Simulation summary

Al(N(CH3)2)(Me-amd) adsorbed on Al/Cu-terminated θ-CuAl2(101), Me-amd: N,N'-dimethylacetamidinate
functional: RPBE//rev-vdW-DF2
remark: the same calculation in rev-vdW-DF2 missed its lab check
formation energy (reference phases: Al(s), CH4(g), NH3(g), H2(g)): 5.92 eV

interstitial O near the a-HfO2/a-InGa3Zn2O8 interface, 1.0 Å into the amorphous InGa3Zn2O8 from interface 2, bonded to 1 Hf + 1 In + 2 O at charge +2, bonded to 2 Hf + 1 In at charge -2, Fermi level at the VBM of amorphous InGa3Zn2O8, against O2 molecules
functional: HISS
remark: one site in one model; not converged with the cell's size; not checked against measurements
E_form(q = +2): -1.67 eV

H_i near the amorphous-SiO2/β-Ga2O3(010) heterointerface, 0.6 Å into the amorphous SiO2 from interface 2, bonded to 1 O at charge +1, bonded to 1 Ga at charge -1, Fermi level at the VBM of β-Ga2O3, against H2 molecules
functional: r²SCAN
remark: one site in one model; not checked against measurements
E_form(q = +1): -3.40 eV
E_form(q = 0): 1.58 eV
E_form(q = -1): 2.70 eV

AlH(Me-amd) adsorbed on Al-terminated NiAl(100), Me-amd: N,N'-dimethylacetamidinate
functional: rev-vdW-DF2
remark: this method missed its lab check
formation energy (reference phases: Al(s), CH4(g), NH3(g), H2(g)): 1.05 eV

O at an interstitial site in amorphous In-Zn oxide (In:Zn = 1:1 at. ratio), at a site where it rests at charge 0 as a peroxide ion, with O bonded to Zn at 1.99 Å, Zn at 2.16 Å, In at 2.21 Å, and O bonded to Zn at 2.12 Å, Zn at 2.19 Å, In at 2.30 Å, Fermi level at the conduction band minimum, against ½O2
functional: HSE06 (relaxed in HSE06)
remark: a learned potential made the glass; not checked against measurements, and a related check on crystals missed; one site in one model; includes a lasting rearrangement of the glass
E_form, charge state -1: 0.51 eV
E_form, charge state -2: -0.55 eV

HfH(cyclo[CCHCHCHCH])(NH)Cl adsorbed on Hf/N-terminated HfN(100)
functional: r²SCAN+rVV10//rev-vdW-DF2
remark: the same calculation in rev-vdW-DF2 missed its lab check
formation energy relative to Hf(s), CH4(g), HCl(g), NH3(g) and H2(g): -0.59 eV

N(CH3)2 on Al-terminated D0₂₃-ZrAl3(110)
functional: r²SCAN+rVV10//rev-vdW-DF2
remark: the same calculation in rev-vdW-DF2 missed its lab check
ΔE_form with CH4, NH3 and H2 gases as the energy reference: 0.42 eV

adsorbed COOH on Ru(0001) with preadsorbed PF3 at 2.9 per nm², 1.02 nm² cell
functional: r²SCAN+rVV10//rev-vdW-DF2
remark: the same calculation in rev-vdW-DF2 missed its lab check on clean surfaces
ΔE_form with H2O, CH4 and H2 gases as the energy reference: 1.06 eV
adsorption energy difference from the bare surface (positive if weaker): -0.04 eV

Ni(CH2CHCH2)Cp adsorbed on Ni/Si-terminated NiSi(111) precovered with 1.9 (Cp) per nm², 1.54 nm² cell
functional: RPBE//rev-vdW-DF2
remark: the same calculation in rev-vdW-DF2 missed its lab check on clean surfaces
formation energy w.r.t. Ni(CH2CHCH2)(C5H5)(g): -0.22 eV

molecular N2 trapped interstitially in an amorphous In/Ga/Zn oxide, In:Ga:Zn = 2:1:2, at a site beside a void where it rests at charge 0 as an N2 molecule, with N bonded to no metal, and N bonded to no metal, Fermi level at the conduction band minimum, against N2 gas
functional: HSE06 (relaxed in HSE06)
remark: a learned potential made the glass; not checked against measurements; without dispersion; one site in one model; includes a lasting rearrangement of the glass
E_form, charge state 0: 1.47 eV

O vacancy near the amorphous HfO2/amorphous Al2O3 interface, 3.0 Å into the amorphous HfO2 from interface 1, at a site bonded to 3 Hf, Fermi level at the VBM of amorphous HfO2, against O2 molecules
functional: r²SCAN
remark: one site in one model; not converged with the cell's size; a lower structure may be missing; not checked against measurements
E_form(q = +2): -0.06 eV

CH3CHI on acac-precovered Ir(111) (3.1 acac/nm²), 1.61 nm² cell, acac: acetylacetonate
functional: optB88-vdW//rev-vdW-DF2
remark: the same calculation in rev-vdW-DF2 missed its lab check on clean surfaces; the layer rearranges into a higher form than its reference, and a lower one may exist; the layer has a lower arrangement that the search missed; the search may have missed a lower arrangement of the layer
ΔE_form with CH4, HI and H2 gases as the energy reference: 1.97 eV